Calculated properties

Calculations on Zr2Si on Si(001), with segregated Sn with r2SCAN with HSE06 band edges (remark: this method failed its lab check) yield an Ec − EF at the interface of 0.35 eV and an EF − Ev at the interface of 0.76 eV. Calculations on the scandium antimonide–β-Ga2O3(100) interface with r2SCAN with HSE06 band edges (remark: this method failed its lab check) yield an Ec − EF at the interface of 0.03 eV and an EF − Ev at the interface of 4.16 eV. Calculations on the lanthanum monosilicide–InAlP2(110) interface with r2SCAN with HSE06 band edges (remark: this method failed a lab check: a barrier's change between two contacts on one III–V crystal; this method failed a lab check: a barrier's change between two nitrides or other such compounds on Si or Ge) yield an Ec − EF at the interface of 1.11 eV and an EF − Ev at the interface of 1.13 eV. With r2SCAN with HSE06 band edges, we obtain for V3Pt on AlGaN2(10-10) (remark: this method failed its lab check) an Ec − EF at the interface of 1.79 eV and an EF − Ev at the interface of 2.39 eV. Calculations on the Nb3Pb–InGaP2(001) interface with r2SCAN with HSE06 band edges (remark: this method failed its lab check) yield an Ec − EF at the interface of 0.88 eV and an EF − Ev at the interface of 0.86 eV. Calculations on copper(111) deposited on monoclinic zirconia(110) with r2SCAN+rVV10 with HSE06 band edges (remark: this method failed a lab check: a barrier's change between two metals on one substrate) yield an Ec − EF at the interface of 1.76 eV and an EF − Ev at the interface of 3.45 eV. In experiments on Cu on ZrO2, the Schottky barrier for electrons is 3.25 eV (ALD film on (100) Si, internal photoemission). Calculations on the lanthanum disilicide–zinc selenide (110) interface with r2SCAN with HSE06 band edges (remark: this method failed a lab check: a barrier's change between two contacts on one III–V crystal; this method failed a lab check: a barrier's change between two nitrides or other such compounds on Si or Ge) yield an Ec − EF at the interface of 1.07 eV and an EF − Ev at the interface of 1.22 eV. With r2SCAN with HSE06 band edges, we obtain for the chromium monoboride–indium phosphide (100) interface (remark: this method failed its lab check) an Ec − EF at the interface of 0.17 eV and an EF − Ev at the interface of 1.17 eV. Calculations on a-Ge0.8Ga0.2O1.9 on top of gallium nitride with r2SCAN with hybrid band edges (remark: a learned potential made the glass; this method failed a lab check: barrier for electrons) yield a conduction band discontinuity (barrier for electrons) of 1.262 eV. Calculations on tungsten disilicide (001) deposited on Cu2HgSiS4(110) with r2SCAN+rVV10 with HSE06 band edges (remark: this method failed a lab check: a barrier's change between two metals on one substrate) yield an Ec − EF at the interface of 0.33 eV and an EF − Ev at the interface of 1.31 eV. With r2SCAN with hybrid band edges, we obtain for a-Si0.6Ti0.4O2 on top of 4H-SiC (remark: a learned potential made the glass; this method failed a lab check: barrier for electrons) a conduction band discontinuity (barrier for electrons) of 1.088 eV. Calculations on Yb3Si5 on ZnO(000-1) with r2SCAN with HSE06 band edges (remark: this method failed its lab check) yield an Ec − EF at the interface of -0.05 eV and an EF − Ev at the interface of 2.55 eV. With r2SCAN with HSE06 band edges, we obtain for CoSi on Si(110), with segregated Ga (remark: this method failed its lab check) an Ec − EF at the interface of 0.63 eV and an EF − Ev at the interface of 0.49 eV. Calculations on the vanadium(110)–fluorite-type calcium fluoride (111) interface with r2SCAN+rVV10 with HSE06 band edges yield an Ec − EF at the interface of 2.74 eV. With r2SCAN with HSE06 band edges, we obtain for the YIr–AlGaAs2(110) interface (remark: this method failed its lab check) an Ec − EF at the interface of 0.80 eV and an EF − Ev at the interface of 0.93 eV. With r2SCAN with HSE06 band edges, we obtain for Zr5Si3 on 3C-SiC(110) (remark: this method failed its lab check) an Ec − EF at the interface of 0.84 eV and an EF − Ev at the interface of 1.39 eV. Calculations on La2Ni3 on InGaP2(110) with r2SCAN with HSE06 band edges (remark: this method failed its lab check) yield an Ec − EF at the interface of 0.75 eV and an EF − Ev at the interface of 0.99 eV. Calculations on zirconium nitride (100) deposited on strontium oxide (100) with r2SCAN+rVV10 with HSE06 band edges (remark: this method failed a lab check: a barrier's change between two metals on one substrate) yield an Ec − EF at the interface of 0.59 eV and an EF − Ev at the interface of 4.18 eV. With r2SCAN+rVV10 with HSE06 band edges, we obtain for P21/m MoTe2(001) on Imma SiB3(010) (remark: this method failed a lab check: a barrier's change between two metals on one substrate) an Ec − EF at the interface of 0.63 eV and an EF − Ev at the interface of 1.56 eV. Calculations on the 1L MoSSe (Se side down)/nickel disilicide (110) interface with r2SCAN+rVV10 with HSE06 band edges (remark: this method failed a lab check: a barrier's change between two contacts, against spectra) yield an Ec − EF at the interface of 1.203 eV and an EF − Ev at the interface of 0.744 eV. With r2SCAN with HSE06 band edges, we obtain for Nb2AlC on AlGaN2(10-10) (remark: this method failed its lab check) an Ec − EF at the interface of 1.98 eV and an EF − Ev at the interface of 2.20 eV. Calculations on the titanium nitride (001)–rock salt-type lithium chloride (110) interface with r2SCAN+rVV10 with HSE06 band edges yield an Ec − EF at the interface of 2.99 eV. Calculations on the La3Sn7–boron arsenide (001) interface with r2SCAN with HSE06 band edges (remark: this method failed its lab check) yield an Ec − EF at the interface of 1.18 eV and an EF − Ev at the interface of 0.58 eV. Calculations on Fm-3m LaS(100) on P63/m Si3N4(10-10) with r2SCAN+rVV10 with HSE06 band edges (remark: this method failed a lab check: a barrier's change between two metals on one substrate) yield an Ec − EF at the interface of 3.17 eV and an EF − Ev at the interface of 2.62 eV. With r2SCAN+rVV10 with HSE06 band edges, we obtain for ruthenium(0001) deposited on IGZO(11-20) (remark: this method failed a lab check: a barrier's change between two metals on one substrate) an Ec − EF at the interface of 0.16 eV and an EF − Ev at the interface of 2.82 eV. Calculations on the pentamagnesium digallide–6H-SiC(0001) interface with r2SCAN with HSE06 band edges (remark: this method failed its lab check) yield an Ec − EF at the interface of 0.89 eV and an EF − Ev at the interface of 2.02 eV. Calculations on YSi on Si(111), with segregated Er with r2SCAN with HSE06 band edges (remark: this method failed its lab check; 4f levels left out) yield an Ec − EF at the interface of 0.44 eV and an EF − Ev at the interface of 0.68 eV. Calculations on P-31m Ta2N(0001) on I-42d CuBSe2(103) with r2SCAN+rVV10 with HSE06 band edges (remark: this method failed a lab check: a barrier's change between two metals on one substrate) yield an Ec − EF at the interface of 1.41 eV and an EF − Ev at the interface of 0.93 eV. Calculations on the ruthenium(0001)–titanium dioxide (001) (anatase type) interface with r2SCAN+rVV10 with HSE06 band edges yield an Ec − EF at the interface of 0.42 eV. Experiment gives Ru on TiO2 (rutile) a Schottky barrier for electrons of 0.1 eV (n-type, in air). Calculations on BaAg5(0001) deposited on boron arsenide (111)B with r2SCAN+rVV10 with HSE06 band edges (remark: this method failed a lab check: a barrier's change between two metals on one substrate) yield an Ec − EF at the interface of 0.88 eV and an EF − Ev at the interface of 0.88 eV. With r2SCAN+rVV10 with HSE06 band edges, we obtain for tantalum diantimonide (20-1) deposited on rhombohedral lanthanum aluminate (10-14) (remark: this method failed a lab check: a barrier's change between two metals on one substrate) an Ec − EF at the interface of 1.62 eV and an EF − Ev at the interface of 3.63 eV. With r2SCAN with HSE06 band edges, we obtain for the ScPd–aluminum nitride (000-1) interface (remark: this method failed its lab check) an Ec − EF at the interface of 2.19 eV and an EF − Ev at the interface of 3.42 eV.